Simulation summary

Compound, Symmetry, System, Theory, Remark, Result
cubic ReK₂Br₆, -, "(001) biaxial strain, ε∥ = +2.4%, ε⊥ = 0", CHGNet 0.3.0 (machine-learned potential), not the ground state, strain-induced change in total energy 1.848 meV atom⁻¹; mean in-plane stress (negative in compression) 0.358 GPa
IrSrBa₂O₆, Fm3̄m, -1% [001] uniaxial strain, PET-OMat-S (machine-learned potential), not the ground state, strain-induced change in total energy 1.045 meV atom⁻¹; uniaxial stress (tension positive) -2.095 GPa
Nb₂YLaO₈, C2, +6.75% [100]/[010] shear strain, GGA-PBEsol, -, strain-induced change in total energy 9.594 meV atom⁻¹; tangential stress 3.400 GPa
MgGeN2, R-3m, -2% biaxial strain in the (0001) plane, GGA-PBEsol, -, strain-induced change in total energy 13.83 meV atom⁻¹; mean in-plane stress (negative in compression) -12.20 GPa
NbP, I4₁md, "(100) biaxial strain, ε = -2.4%", GGA-PBE, -, strain-induced change in total energy 17.56 meV atom⁻¹; mean in-plane stress (negative in compression) -7.525 GPa
Nb5C2N3, R-3m, +2% biaxial strain in the (10-10) plane, GGA-PBE, -, strain-induced change in total energy 14.12 meV atom⁻¹; mean in-plane stress (negative in compression) 10.07 GPa
Ga₄CaO₇, C2/c, "(001) biaxial strain, ε = +1%", GFN1-xTB (tight binding), -, strain-induced change in total energy 1.194 meV atom⁻¹; mean in-plane stress (negative in compression) 1.428 GPa
CuRuTaTi, F4̄3m, "(001) biaxial strain, ε = -1.6%", PET-OMAD-S (machine-learned potential), -, strain-induced change in total energy -1.120 meV atom⁻¹; mean in-plane stress (negative in compression) 0.783 GPa
AlTi₃HfN₃, P3̄m1, +0.5% [0001] uniaxial strain, DFT-LDA, -, strain-induced change in total energy 0.240 meV atom⁻¹; uniaxial stress (tension positive) 1.743 GPa
Ga2SiO5, Pnma, "-3% biaxial strain in the (010) plane, other dimensions held", MACE-MPA-0 (machine-learned potential), -, strain-induced change in total energy 18.12 meV atom⁻¹; mean in-plane stress (negative in compression) -8.828 GPa
ordered Bi₂Se₀.₅Te₂.₅, -, "nanosheet, uniaxially strained in-plane by +2.4%, normal to a shortest lattice vector", PET-OMAD-S+D3(BJ) (machine-learned potential), -, strain-induced change in total energy 2.438 meV atom⁻¹; 2D uniaxial stress σ (positive in tension) 1.038 N/m
ordered GaP₀.₅As₀.₅, Pmn2₁, "(001) biaxial strain, ε = -2%", PET-OMat-S (machine-learned potential), -, strain-induced change in total energy 6.631 meV atom⁻¹; mean in-plane stress (negative in compression) -2.455 GPa
ε-SnAg₃, -, "(001) biaxial strain, ε = -1.5%", PET-OMAD-S (machine-learned potential), -, strain-induced change in total energy 2.986 meV atom⁻¹; mean in-plane stress (negative in compression) -1.719 GPa
TaNO, C2/m, "(001) biaxial strain, ε = -0.8%", r²SCAN, -, strain-induced change in total energy 2.912 meV atom⁻¹; mean in-plane stress (negative in compression) -4.046 GPa
ordered Sn₀.₄Ge₀.₆Se, C2/m, "(001) biaxial strain, ε = -2%", rev-vdW-DF2, -, strain-induced change in total energy 7.008 meV atom⁻¹; mean in-plane stress (negative in compression) -2.248 GPa
rock-salt CsF, Fm3̄m, "(001) biaxial strain, ε = +2%", MACE-MPA-0 (machine-learned potential), -, strain-induced change in total energy 2.695 meV atom⁻¹; mean in-plane stress (negative in compression) 0.729 GPa
hcp Ru, P63/mmc, +3% biaxial strain in the (10-10) plane, EAM (force field), -, strain-induced change in total energy 28.18 meV atom⁻¹; mean in-plane stress (negative in compression) 14.19 GPa
hexagonal perovskite MgCsCl₃, -, "(0001) biaxial strain, ε = -1.2%", SevenNet-l3i5 (machine-learned potential), -, strain-induced change in total energy 0.934 meV atom⁻¹; mean in-plane stress (negative in compression) -0.430 GPa
ordered Sn₀.₅Ge₀.₅O₂, P2₁/c, "(001) biaxial strain, ε = -0.5%", GGA-PBEsol, -, strain-induced change in total energy 0.684 meV atom⁻¹; mean in-plane stress (negative in compression) -1.699 GPa
Na₂H₂OTe, Pm, -1% [010] uniaxial strain, MACE-MPA-0 (machine-learned potential), -, strain-induced change in total energy 0.212 meV atom⁻¹; uniaxial stress (tension positive) -0.370 GPa
ordered Si₀.₅Ge₀.₅, P6̄m2, "(101̄0) biaxial strain, ε∥ = -1.5%, ε⊥ = 0", GGA-PBE, -, strain-induced change in total energy 6.212 meV atom⁻¹; mean in-plane stress (negative in compression) -3.100 GPa
Ta3NbO10, Pm, +3.6% biaxial strain in the (001) plane, DFT-LDA, -, strain-induced change in total energy 6.810 meV atom⁻¹; mean in-plane stress (negative in compression) 1.543 GPa
hexagonal NiMg₂, -, -3% [0001] uniaxial strain, PET-OMat-S (machine-learned potential), -, strain-induced change in total energy 5.422 meV atom⁻¹; uniaxial stress (tension positive) -3.421 GPa
NbTaO₅, Pm, "(010) biaxial strain, ε = +2.4%", SevenNet-0+D3(BJ) (machine-learned potential), -, strain-induced change in total energy 18.74 meV atom⁻¹; mean in-plane stress (negative in compression) 7.452 GPa